Computed values

Crystal & Symmetry & Method & Result \\
\hline
ordered TiCl$_{1.5}$IBr$_{0.5}$ & Pm, no. 6 & PBE+D3(BJ) & average bond length from I to its 2 closest atoms 2.789 angstrom; average bond length from Br to its 2 closest atoms 2.552 angstrom \\
NbAsI & Cm, no. 8 & GGA-PBE & average bond length from I to its 2 closest atoms 2.838 angstrom \\
Cs2PbSnI5Br & Pmmm & GGA-PBEsol & average bond length from I to its 2 closest atoms 3.078 angstrom \\
Cs$_2$PbSnI$_3$Cl$_3$ & Pmmm, no. 47 & GGA-PBE & average bond length from I to its 2 closest atoms 3.154 angstrom \\